We ran LAK on r²SCAN geometries on a Ga atom (bonded to 5 O; 3.76 Å from the defect) at interstitial H (charge -1; as H on metal; nearest metals Ga at 1.6 Å, In at 1.8 Å, Ga at 3.3 Å, In at 3.3 Å and In at 3.5 Å) in amorphous indium gallium oxide with an atomic In:Ga ratio of 1:1 (remark: such values missed their lab check; a learned potential made the glass; usually not the lowest form at this charge; includes a lasting rearrangement of the glass) and found that its C_Q(⁷¹Ga) is -20.2 MHz.
When a free-standing (10-10) film of 12 cation layers cut from α (corundum, R-3c) Al2O3 (indexed on a 4.8 × 4.8 × 13.0 Å cell, with 6 HF taken up on each face per 62 Å² cell) is calculated with LDA on r²SCAN+rVV10 geometries (remark: not checked against measurements; sensitive to the arrangement of H), the absolute difference in E_vac between the top and bottom surfaces is 0.00 eV.
We ran transition-state theory on rev-vdW-DF2//r²SCAN+rVV10 on the reaction HfCp2Cl2 → Hf(C5H5)2Cl* + Cl* (HfCp2Cl2 = dichlorobis(cyclopentadienyl)hafnium) on amorphous WO₃ with an OH density of 4.1 nm⁻², as a model of native W oxide (10 Pa gas pressure, 1.46 nm² cell) (remark: this method missed its lab check on sticking probabilities; a lower path may exist; one patch of a glass that a learned potential made; the product can fall back, so it assumes a further step that takes 1 s; with estimated vibrations) and found that its log10 of the site-normalized net reaction rate in s⁻¹ at 150 °C, with competing channels neglected is -5.2, its log10 of the site-normalized net reaction rate in s⁻¹ at 250 °C, with competing channels neglected is -7.1, its log10 of the site-normalized net reaction rate in s⁻¹ at 350 °C, with competing channels neglected is -8.4 and its log10 of the site-normalized net reaction rate in s⁻¹ at 450 °C, with competing channels neglected is -9.4.
We ran a mean-field microkinetic model on optB88-vdW//rev-vdW-DF2 (worse than guessing on published processes) on CoAl-on-CoAl(110) atomic layer deposition (thermal, Al/Co-terminated substrate, Co(C5H7O2)3 → Al(CH₃)₂Cl → H₂) (doses: 10 Pa for 2 s then 100 Pa for 10 s then 100 Pa for 10 s, with 5 s purges, acac: acetylacetonate) (remark: this model missed its lab check; the model has no sink for the precursor's carbon, so any that stays limits growth) and found that its lower limit of the ALD temperature window (scanned from 50 to 400 °C) is 400 °C.